the reaction N2* → 2 N* on Si-terminated NiSi2(111) by optB88-vdW//rev-vdW-DF2 (remark: the same calculation in rev-vdW-DF2 missed its lab check; the surface itself rearranges; a much lower path may exist) => activation energy from the adsorbed reactant 2.58 eV, apparent activation energy relative to the gas-phase reactant 2.45 eV
Ti(NH)I<sub>3</sub>(ads) → TiNI<sub>3</sub>(ads) + H(ads) on TiN(100) with mixed N/Ti termination by optB88-vdW//rev-vdW-DF2 (remark: the same calculation in rev-vdW-DF2 missed its lab check) => activation energy from the adsorbed reactant 1.61 eV
the reaction Al(C2H5)2F* → Al(C2H5)2* + F* on Al-terminated RuAl(100) by RPBE//rev-vdW-DF2 => activation energy from the adsorbed reactant 0.89 eV, apparent activation energy relative to the gas-phase reactant -0.12 eV
CHOH(ads) → HCO(ads) + H(ads) on RhAl(110) with mixed Al/Rh termination by RPBE//rev-vdW-DF2 => activation energy from the adsorbed reactant 0.39 eV
dissociation step *Ru(PF<sub>2</sub>)<sub>2</sub>(PF<sub>3</sub>)<sub>2</sub> → *Ru(PF<sub>2</sub>)<sub>2</sub>(PF<sub>3</sub>) + *PF<sub>3</sub> on the (0001) facet of Ru by RPBE//rev-vdW-DF2 => activation energy from the adsorbed reactant 0.82 eV
loss of one F atom from adsorbed CCF<sub>3</sub> to the Ir(111) surface, leaving CCF<sub>2</sub>* and F* by optB88-vdW//rev-vdW-DF2 (remark: the same calculation in rev-vdW-DF2 missed its lab check) => activation energy from the adsorbed reactant 1.11 eV
CHNH<sub>2</sub>* dissociation to CHNH* and H* on C54-phase TiSi<sub>2</sub>(131) with mixed Si/Ti termination (indexed with a < b < c) by optB88-vdW//rev-vdW-DF2 (remark: the same calculation in rev-vdW-DF2 missed its lab check) => activation energy from the adsorbed reactant 1.06 eV
breakdown of CCCCC already adsorbed on rhodium (111) into CCCC* and adsorbed C by r2SCAN+rVV10//rev-vdW-DF2 (remark: the same calculation in rev-vdW-DF2 missed its lab check; the slab's lower magnetic state isn't used) => activation energy from the adsorbed reactant 1.11 eV
CH<sub>2</sub>CH* dissociation to CH<sub>2</sub>* + CH* over the Ru/Si-terminated CsCl-type RuSi(110) slab by r2SCAN+rVV10//rev-vdW-DF2 (remark: the same calculation in rev-vdW-DF2 missed its lab check) => activation energy from the adsorbed reactant 1.63 eV
the reaction CH2* → CH* + H* on Si-terminated IrSi(011) (axes b < a < c) by rev-vdW-DF2 (remark: this method missed its lab check) => activation energy from the adsorbed reactant 1.20 eV
reaction HBr* → Br* + H* on N-terminated ε-TaN(10-11) by optB88-vdW//rev-vdW-DF2 (remark: the same calculation in rev-vdW-DF2 missed its lab check; the saddle is mainly another motion than the bond's breaking) => activation energy from the adsorbed reactant 0.12 eV, apparent activation energy relative to the gas-phase reactant -0.76 eV
CH<sub>3</sub>I(ads) → CH<sub>3</sub>(ads) + I(ads) on NiAl(110) with mixed Al/Ni termination by RPBE//rev-vdW-DF2 => activation energy from the adsorbed reactant 0.54 eV, apparent activation energy relative to the gas-phase reactant 0.63 eV
the reaction MoHCp(CO)2* → MoH(CO)2* + (Cp)* on Mo(110) by RPBE//rev-vdW-DF2 (remark: a lower path, on which other bonds change too, may exist; DFT didn't follow the whole path) => activation energy from the adsorbed reactant 2.36 eV
the reaction Mo(NH3)(PF3)* → Mo(PF3)* + NH3* on Mo/N-terminated β-Mo2N(001) by RPBE//rev-vdW-DF2 => activation energy from the adsorbed reactant 0.42 eV
the reaction CNC* → CN* + C* on Ni(111) by RPBE//rev-vdW-DF2 => activation energy from the adsorbed reactant 0.59 eV
elementary step *Hf(NH)Br<sub>2</sub> → *Hf(HBr)NBr on the Hf/N-terminated (100) surface of HfN by optB88-vdW//rev-vdW-DF2 (remark: the same calculation in rev-vdW-DF2 missed its lab check; the program warned about an electronic state; probably too high; only an estimate, as no saddle converged) => activation energy from the adsorbed reactant 3.18 eV
reaction AlCpI* → AlI* + (Cp)* on Al-terminated Al3Ta(110) by RPBE//rev-vdW-DF2 => activation energy from the adsorbed reactant 0.68 eV
Ti(CH₃C(CH₂)CH₃)I3* → TiI₃* + CH₃C(CH₂)CH₃* on the Al-terminated Al₃Ti(110) surface by r2SCAN+rVV10//rev-vdW-DF2 (remark: the same calculation in rev-vdW-DF2 missed its lab check; may include the slab's own magnetism; the saddle has no imaginary mode on a rigid slab) => activation energy from the adsorbed reactant 0.24 eV
F transfer from adsorbed SiHF<sub>3</sub> to the Ni/Si-terminated NiSi(010) surface (unit cell with b < a < c) to give SiHF<sub>2</sub>* and F* by RPBE//rev-vdW-DF2 (remark: the saddle has no imaginary mode on a rigid slab; the reactant is unbound in this method, so this means little) => activation energy from the adsorbed reactant 0.35 eV
reaction Ir(Me-amd)(CO)2* → Ir(Me-amd)(CO)* + CO* on Al/Ir-terminated IrAl(110), Me-amd: N,N'-dimethylacetamidinate by optB88-vdW//rev-vdW-DF2 (remark: the same calculation in rev-vdW-DF2 missed its lab check) => activation energy from the adsorbed reactant 0.44 eV, apparent activation energy relative to the gas-phase reactant -2.60 eV
reaction Co(iPr-amd)* → Co* + iPr-amd* on Si-terminated CoSi2(111), iPr-amd: N,N'-diisopropylacetamidinate by optB88-vdW//rev-vdW-DF2 (remark: the same calculation in rev-vdW-DF2 missed its lab check; the saddle has no imaginary mode on a rigid slab) => activation energy from the adsorbed reactant 1.16 eV
the reaction RhCp(CO)* → Rh(CO)* + (Cp)* on Si-terminated MnP-type RhSi(011) (axes b < a < c) by rev-vdW-DF2 (remark: this method missed its lab check; a much lower path may exist; DFT didn't follow the whole path) => activation energy from the adsorbed reactant 1.20 eV
TiSi(210) surface reaction SiH<sub>2</sub>Cl<sub>2</sub>* → SiHCl<sub>2</sub>* + H* (Si-terminated slab, cell edges b < c < a) by optB88-vdW//rev-vdW-DF2 (remark: the same calculation in rev-vdW-DF2 missed its lab check; it probably has a faster way to split) => activation energy from the adsorbed reactant 0.02 eV, apparent activation energy relative to the gas-phase reactant -1.43 eV
the reaction MoO2Cl2* → MoOCl2* + O* on Si-terminated tetragonal MoSi2(112) precovered with 7.3 O per nm², 1.24 nm² cell by r2SCAN+rVV10//rev-vdW-DF2 (remark: the same calculation in rev-vdW-DF2 missed its lab check on clean surfaces' barriers; the surface itself rearranges; an adsorbed state may be short-lived; it may split as it lands; the layer has a lower arrangement that the search missed; may include a further rebuilding of the surface; only an estimate, as no saddle converged) => activation energy from the adsorbed reactant 0.33 eV